Formula & Case & Functional & Remark & Initial-state oxygen 1s core-electron binding energy minus its mean value in the film without defects [eV] & Initial-state O 1s core-level binding energy shift relative to the same atom in the defect-free structure [eV] \\
\hline
a-InGaZnO4 (low density, 5.53 g/cc) & O atom (bonded to 1 In and 2 Ga; 2.76 Å from the defect) (the higher in shift of 2 such) at an O vacancy holding one H (charge +1; as H on metal; the missing O was bonded to 2 In, 1 Ga and 1 Zn; nearest metals Ga at 1.7 Å, Zn at 2.0 Å, In at 2.6 Å, In at 2.9 Å and Ga at 3.2 Å) & DFT (r2SCAN) & not checked against measurements; a learned potential made the glass; without the cell's charged background, about 0.2 eV higher per unit of positive charge; with the core hole its sign may differ & 0.77 & 0.28 \\